DFT results

r2SCAN+rVV10 on rescaled r2SCAN geometries predicts that O trapped at a vacancy in Zr (space group P63/mmc) (vacancies in equilibrium, under 1 bar of O2, if no compound forms) (remark: not checked against measurements; a site further from the vacancy may bind it more; beyond the dilute limit, so only a formal value) has a log₁₀ solubility of O (O/host atomic ratio) at 100 °C of 46.7, a log₁₀ solubility of O (O/host atomic ratio) at 400 °C of 24.2 and a log₁₀ solubility of O (O/host atomic ratio) at 800 °C of 13.9. PBEsol on rescaled r2SCAN geometries gives an interstitial oxygen atom (O_i) in Mo (molybdenum) (space group Im-3m, cubic) (in equilibrium with O2 at 1 bar, compound phases excluded) (remark: the same calculation in r2SCAN missed its lab check on heats of solution; beyond the dilute limit, so only a formal value) a log₁₀ solubility of O (O/host atomic ratio) at 100 °C of 0.0 and a log₁₀ solubility of O (O/host atomic ratio) at 400 °C of -1.4.